Calculated properties

DFT (r2SCAN) predicts that an O atom (of a hydroxyl; neighbours Zn at 1.96 Å (which has 4 O), Zn at 2.01 Å (4 O); H at 0.967 Å; 0.97 Å from the defect) at interstitial H (charge -1; as a hydroxyl; nearest metals Zn at 2.4 Å, Zn at 2.4 Å, Ga at 2.7 Å, In at 3.0 Å and Zn at 3.4 Å) in a-InGaZnO4 at a low density of 5.24 g/cm³ (remark: not checked against measurements; a learned potential made the glass; metals trap two of the electrons, and in HSE06 such forms are almost never as stable as charge +1; includes a lasting rearrangement of the glass; without the cell's charged background, about 0.2 eV higher per unit of positive charge; with the core hole its sign may differ) has an initial-state O 1s binding-energy shift (relative to its element's mean in the defect-free film) of -0.07 eV and an initial-state O 1s binding-energy shift (relative to the same atom without the defect) of 0.12 eV.